DFT results

At the r²SCAN+D3 level, L12 trinickel silicide shows a net moment of 0.00 μB per atom.
At the r²SCAN0 level, CeRhIn5 (P4/mmm) shows a net moment of 0.00 μB per atom.